DFT (LDA) predicts that TaNb2Ru9 (space group No. 164) has a DOS within ~0.4 eV of E_F of 1.098 states/eV per atom.
DFT-r2SCAN predicts that NbVO4 (space group I41md) has a DOS within ~0.4 eV of E_F of 0.197 states/eV per atom, a degree of spin polarisation around E_F of 95.19 % and a maximum local spin moment of 1.401 Bohr magnetons.
DFT-r2SCAN predicts that Al_Si in B31 NiSi (1-in-16 replacement) has a DOS within ~0.4 eV of E_F of 0.253 states/eV per atom.
RPBE predicts that Si6GeC3Sn2 (space group Cm) (remark: doubtful) has a DOS within ~0.4 eV of E_F of 0.102 states/eV per atom.
MS2 gives neutral Sn_Pt in NiAs-type PtSn (cell size N_atoms = 32) a DOS within ~0.4 eV of E_F of 0.403 states/eV per atom.
DFT-r2SCAN gives ordered TiTa0.5Nb0.5Ru2 (space group No. 123) (remark: doubtful) a DOS within ~0.4 eV of E_F of 0.749 states/eV per atom.
PBE+D3(BJ) predicts that TiMoS2Te2 (space group No. 156) has a DOS within ~0.4 eV of E_F of 0.442 states/eV per atom.
DFT-PBE predicts that a neutral Pb vacancy (next to 4 Ge) in GePb2 (space group I-4m2) (30-atom cell) has a DOS within ~0.4 eV of E_F of 0.451 states/eV per atom.